DFT results

Nb2SiO7 (P2) was studied in r2SCAN+rVV10, where its net magnetization equals 0.00 Bohr magnetons per atom.
Ba2WPN5 (P4/nmm) was studied in r²SCAN, where its net magnetization equals 0.00 Bohr magnetons per atom.
Within r²SCAN, Mg3Co2Ru (Fd-3m) is found to have a net magnetization of 0.61 Bohr magnetons per atom.
SrLaCuN2 (C2/m) was studied in r²SCAN, where its net magnetization equals 0.00 Bohr magnetons per atom.
Within r²SCAN, ScMn4C3 (P4/mmm) is found to have a net magnetization of 0.96 Bohr magnetons per atom.
Ag2BiGeO5 (P-1) was studied in r2SCAN+rVV10, where its net magnetization equals 0.11 Bohr magnetons per atom.
Ag2Ta2Se5 (R-3m) was studied in r2SCAN+rVV10, where its net magnetization equals 0.00 Bohr magnetons per atom.
Within r²SCAN, Au2RuMoO6 (P21/m) is found to have a net magnetization of 0.00 Bohr magnetons per atom.
Within r²SCAN, MnFeCo (Cmcm) is found to have a net magnetization of 2.66 Bohr magnetons per atom.
Within r2SCAN+rVV10, LuGa3O6 (C2/c) is found to have a net magnetization of 0.00 Bohr magnetons per atom.
Sn2VO5 (C2/c) was studied in r2SCAN+U+rVV10, where its net magnetization equals 0.00 Bohr magnetons per atom.
GdIrO3 (Cmcm) was studied in r²SCAN, where its net magnetization equals 0.00 Bohr magnetons per atom.
Within r²SCAN, MnCoIrSi (P4/nmm) is found to have a net magnetization of 1.25 Bohr magnetons per atom.
CaPtO2 (P4/mbm) was studied in r²SCAN, where its net magnetization equals 0.00 Bohr magnetons per atom.
Within r2SCAN+U, SrGdMnRhO6 (Pc) (remark: the magnetic order is undecided) is found to have a net magnetization of 1.00 Bohr magnetons per atom.
Zn3O (Cmcm) was studied in r²SCAN, where its net magnetization equals 0.00 Bohr magnetons per atom.
Cs2MnBr4 (P42/nnm) was studied in r²SCAN, where its net magnetization equals 0.00 Bohr magnetons per atom.
Nb2Fe (I4/mmm) was studied in r²SCAN, where its net magnetization equals 0.28 Bohr magnetons per atom.
Within r2SCAN+U, AuCrTiMoO6 (P21/c) is found to have a net magnetization of 0.00 Bohr magnetons per atom.
TiFeSi (Pnma) was studied in r²SCAN, where its net magnetization equals 0.66 Bohr magnetons per atom.
Within r2SCAN+rVV10, HfSe2S (P21/m) is found to have a net magnetization of 0.00 Bohr magnetons per atom.
Sr3IrO5 (Immm) was studied in r²SCAN, where its net magnetization equals 0.00 Bohr magnetons per atom.
InTaN (I4/mmm) was studied in r²SCAN, where its net magnetization equals 0.00 Bohr magnetons per atom.
In2IrO6 (P42/mnm) was studied in r²SCAN, where its net magnetization equals 0.00 Bohr magnetons per atom.
Within r2SCAN+rVV10, AlCO4 (P-1) (remark: the magnetic order is undecided) is found to have a net magnetization of 0.08 Bohr magnetons per atom.
FePtInO5 (Cc) was studied in r2SCAN+U, where its net magnetization equals 0.00 Bohr magnetons per atom.
V2ZnSn2 (C2/m) was studied in r²SCAN, where its net magnetization equals 0.00 Bohr magnetons per atom.
Within r²SCAN, YNbO3 (I4/mmm) is found to have a net magnetization of 0.00 Bohr magnetons per atom.
double hexagonal close-packed FeH was studied in r²SCAN, where its net magnetization equals 1.29 Bohr magnetons per atom. Experimentally, FeH (ε' (double hcp), P63/mmc) has a saturation moment per atom of 1.1 μB (0 K, approximate, x about 1).
Within GGA-PBEsol, LaCrCoSi2 (P4/nmm) is found to have a net magnetization of 0.00 Bohr magnetons per atom.
Within r²SCAN, PaBN (Cmcm) is found to have a net magnetization of 0.00 Bohr magnetons per atom.
SrMgIn2O5 (C2/m) was studied in r²SCAN, where its net magnetization equals 0.00 Bohr magnetons per atom.